Calculated properties

baddeleyite-type TiO2, ε_[010] = +2%, uniaxial / DFT-PBEsol / computed direct gap Eg,dir: 2.251 eV [measured: unstrained TiO2 (anatase, I41/amd): smallest direct gap 3.5 eV]
Cd2InVAs4 in I-4, +0.75% (001) biaxial strain / DFT-HSE06 (remark: doubtful: the k-points may have missed a band edge, or a crossing of bands) / computed direct gap Eg,dir: 0.981 eV
Cd3HgTe4 in R3m / OFR2 / computed direct gap Eg,dir: 0.290 eV [measured: Cd0.75Hg0.25Te (alloy, F-43m): optical gap 1.03 eV (film, electrodeposited, annealed at 300 C, optical absorption)]
Pb3SeSTe in C2/c / DFT-HSE06 / computed direct gap Eg,dir: 0.782 eV